{"formula": "O vacancy with added H and F near the interface of HfO2/SiO2 on Si0.75Ge0.25(001) strained to Si", "case": "a-SiO2 region, distance d = 0.1 Å from interface 1, SiO2 on the top Si0.75Ge0.25(001) face", "xc": "HISS", "remark": "one site in one model; shallow levels aren't counted", "stable charge across the gap of Si0.75Ge0.25 [e]": 0.00}
{"formula": "rutile GeO2", "sg": "P4_2/mnm", "case": "cadmium on the germanium site, charge -1, spin 1/2, about D2h symmetry, nucleus: Ge with 6 O at 1.85 to 1.91 Å, 3.45 Å from the atom with the most spin, mean of 4 alike", "xc": "HSE06 hybrid DFT", "quadrupole coupling eQVzz/h of ⁷³Ge [MHz]": 12.0, "field-gradient asymmetry η": 0.55, "net spin on the atom (in its Voronoi cell) [electrons]": -0.001, "net s spin on the atom (in its PAW sphere) [electrons]": -0.001, "net p spin on the atom (in its PAW sphere) [electrons]": -0.001, "net d spin on the atom (in its PAW sphere) [electrons]": 0.001}
{"formula": "the reaction MoF6* + Si* → MoF5* + SiF* on Mo(111)", "xc": "optB88-vdW//rev-vdW-DF2", "remark": "the same calculation in rev-vdW-DF2 missed its lab check; the path may rise further; only an estimate, as no saddle converged", "activation barrier from the separately adsorbed reactants [eV]": 0.33}
{"formula": "tetragonal Ru2Al3", "sg": "I4/mmm", "case": "vacancy-mediated gold diffusion, occupying the Ru lattice site, associated with a missing Ru atom", "xc": "optB86b-vdW on r2SCAN geometries", "remark": "not checked against measurements", "solute-vacancy binding energy (positive if they attract) [eV]": 0.27}
{"formula": "clean (111) surface of aluminum", "case": "band of the skeletal bend at C bonded to Al and O (mixed with the skeletal bend at Al bonded to 9 Al and C; motion of the slab's own bonds; one mode per cell) at the reacting site after the step Mo(CO)6 → Mo(CO)5* + CO*, lateral cell size 1.1 nm²", "xc": "rev-vdW-DF2", "remark": "not checked against measurements; the product may have lower forms", "infrared intensity (per cell, field normal to the surface) [km/mol]": 0.1}
{"formula": "thermal ALD of CoAl on Al/Co-terminated CoAl(110) from Co(iPr-amd)2, then Al(CH3)2Cl, then H2", "case": "doses: 10 Pa for 2 s then 100 Pa for 10 s then 100 Pa for 10 s, with 5 s purges, iPr-amd: N,N'-diisopropylacetamidinate", "xc": "a mean-field microkinetic model on rev-vdW-DF2 (worse than guessing on published processes)", "remark": "this model missed its lab check; the precursor already loosens a ligand as it lands; the model has no sink for the precursor's carbon, so any that stays limits growth; no growth of CoAl, with solid AlN favoured; that may be false, as this functional puts deposition too far uphill", "net Al growth per cycle (100 °C) [atoms/nm²]": 0.0051, "net Co growth per cycle (100 °C) [atoms/nm²]": 0.0051, "net Al growth per cycle (300 °C) [atoms/nm²]": 0.12, "net Co growth per cycle (300 °C) [atoms/nm²]": 0.12}
{"formula": "CaF2(111) facet", "case": "reaction Ca(C2H5)* + F* → Ca vacancy + CaF(C2H5)(g) at a top Ca atom (originally bonded to 7 F), lateral cell area of 1.52 nm²", "xc": "HSE06-D3(BJ)//r2SCAN+rVV10", "remark": "not checked against measurements", "desorption energy of the etch product [eV]": 6.09}
{"formula": "cubic ordered Mg0.125Zn0.875Se", "sg": "F-43m", "case": "chromium on the magnesium site, alloy with an ordered atomic arrangement", "xc": "r2SCAN meta-GGA", "Bader charge of the Cr atom (defect charge +2) [e]": 1.27, "Bader charge of the Cr atom (defect charge +1) [e]": 1.25, "Bader charge of the Cr atom (defect charge 0) [e]": 1.11, "Bader charge of the Cr atom (defect charge -1) [e]": 0.81}
{"formula": "amorphous In-Ga-Zn-O (In:Ga:Zn = 2:3:1)", "case": "O atom (bonded to 3 In; 2.85 Å from the defect) at interstitial H (charge -1; as a hydroxyl; nearest metals Ga at 2.5 Å, In at 2.7 Å, In at 2.8 Å, In at 3.0 Å and Ga at 3.0 Å)", "xc": "r2SCAN meta-GGA", "remark": "such values missed their lab check; a learned potential made the glass; it may ionize in a larger cell; metals trap two of the electrons, and in HSE06 such forms are almost never as stable as charge +1", "quadrupole coupling C_Q of ¹⁷O [MHz]": 4.37, "field-gradient asymmetry η": 0.24}
{"formula": "cubic AlAs", "sg": "F-43m", "case": "interstitial Cu at the Al core of the 60° perfect dislocation, Burgers vector 1/2⟨110⟩, line along ⟨110⟩, glide plane (111), core structure: glide set, with a 5/7 ring and a single period, one defect per 16.1 Å of line", "xc": "r2SCAN meta-GGA", "remark": "this method missed its lab check in Si; includes the potential of a charged line, which depends on the cell", "binding energy to the dislocation (positive if they attract, Fermi level 0.4 eV above the valence band) [eV]": 0.34, "binding energy to the dislocation (positive if they attract, Fermi level 1.21 eV above the valence band) [eV]": 1.35}
{"formula": "NH2/amorphous HfO2 adsorption system with a bare substrate", "case": "0.84 intact molecules per nm²", "xc": "r2SCAN+rVV10", "remark": "one small patch, and a learned potential made the glass", "deformation energy of the surface [eV]": 0.28, "deformation energy of the adsorbate [eV]": 0.04, "interaction energy of the deformed adsorbate and surface [eV]": -2.12, "nonlocal dispersion term of the adsorption energy [eV]": -0.15, "zero-point energy change on adsorption [eV]": 0.16, "highest harmonic wavenumber of the adsorbate [cm-1]": 3572}
{"formula": "sublimation Zn2(C9H18NO)2(Et)2(s) → Zn2(C9H18NO)2(Et)2(g) (C9H18NO has SMILES CC1(C)CCCC(C)(C)N1[O-])", "case": "P-1 molecular solid, Z(prim) = 1, ordered approximant of a disordered structure", "xc": "rev-vdW-DF2", "remark": "this method missed its lab check on differences between like compounds", "change in zero-point energy on sublimation [kJ/mol]": -2.3}